DFT results

Compound & Method & Electron effective mass m* [mₑ] \\
\hline
cubic zirconium(IV) oxide & PBE & 0.82 \\